Simulation summary

* α-cristobalite SiO2(101) with 4.9 single silanols per nm², surface O atom (bonded to Si, and to Al of the adsorbate; 0.3 Å below the adsorbate-free surface's top heavy atom) beside the adsorbed product of the step O-H* + AlMe2Cl → O-AlMeCl* + CH4, coverage 0.61 per nm²: r²SCAN on r²SCAN+rVV10 geometries (remark: the product may have lower forms) ground-state Bader charge of O -1.63 e, final-state Bader charge of O, including the core-hole charge -0.89 e